Simulation summary

Compound & System & Theory & Remark & Initial-state ΔBE(O 1s) vs. the O mean in the defect-free film [eV] & Initial-state O 1s core-level binding energy shift relative to the same atom in the defect-free structure [eV] \\
\hline
amorphous InGaZnO₄ quenched at 270 K/ps & O atom (bonded to 2 Ga and 1 Zn; 3.70 Å from the defect) at interstitial H (charge -1; as H on metal; nearest metals Zn at 1.7 Å, In at 2.0 Å, Zn at 2.1 Å, Ga at 2.7 Å and Ga at 3.4 Å) & r²SCAN & not checked against measurements; a learned potential made the glass; usually not the lowest form at this charge; without the cell's charged background, about 0.2 eV higher per unit of positive charge; with the core hole its sign may differ & 0.20 & 0.00 \\